Task: estimate the r2SCAN+rVV10 result for P-4m2 Ga2AsP(100) [zincblende (110)] on Fd-3m Si(110) (remark: not checked against measurements).
Answer: valence band offset of Ga₂AsP with respect to Si -0.07 eV and conduction band offset of Ga₂AsP with respect to Si 0.57 eV